Computed values

Within PET-OMat-S (machine-learned potential), Ti₃MoAl₂ (space group Cmmm) is found to have an atomic volume of 16 Å^3/atom. Within HISS, Rh₄Co (110) (space group I4/m) (8.3-Å-thick slab) is found to have a total magnetic moment per atom of 1.6 μ_B/atom. MnAl₁₁Au (space group Cm) was studied in PBEsol+SOC, where its electronic DOS in a window of about ±0.4 eV centered on the Fermi energy equals 0.437 states/eV per atom. The point defect Ir(Hg) in metacinnabar (HgS) (on 1 of 16 sublattice sites) was studied in r2SCAN (remark: doubtful: the moment doesn't fit the electron count, so bands are partly filled on this k-mesh), where its net magnetic moment of the simulation cell (spin only) equals 2.037 Bohr magnetons and its largest local spin magnetic moment μ_spin equals 0.979 Bohr magnetons.